Computed values

RhAsS (Pca21), no spin / r²SCAN / G: 102 GPa / modulus of elasticity in tension: 250 GPa
Cs2TlSrBr5 (Ima2, No. 46) / r²SCAN / ΔEf: -1.90 eV atom⁻¹
Ag2F5 (C2/m, No. 12) / r²SCAN / decomposition energy per F2 released: 1.58 eV per molecule / first-stage gravimetric F2 release capacity: 6.1 %
half-Heusler HfPtGe / GGA-PBE / calculated electronic band gap: 1.04 eV